DFT results

Compound; Space group; Case; Theory; Result
Ba5CrN5; C2/m; Na substituting for Ba (site 2 of 4), 1 in 20; r2SCAN+rVV10; "net spin moment of the cell 1 μB; largest spin moment on one atom 0.042 μB"
BaPt4Si4(001); I4/m; film thickness 4.6 Å; r2SCAN+SOC; theoretical band gap 0.0 eV